Calculated properties

Calculations on In2Se in P-3m1 (-1.5% biaxial strain in the (11-20) plane) with PBEsol (remark: without LO-TO splitting) yield a highest zone-center phonon frequency of 136 cm-1.